DFT results

Bi diffusion in bulk fcc Cu
functional: RPBE
remark: the same calculation in r2SCAN missed its lab check
Em of the Bi–vacancy complex on Cu sites: 0.78 eV